First-principles data

With PBEsol, we obtain for the (110) surface plane of ZB gallium monoarsenide (slab thickness = 4.1 Å) an IP of 5.2 eV. As measured, it has an ionisation energy of 5.5 eV (zinc blende, single crystal, (110) face, cleaved in UHV).
With PBE+D3, we obtain for the (010) surface of orthorhombic MgGeN2 (Pna21) (16.6 Å film) an IP of 5.5 eV.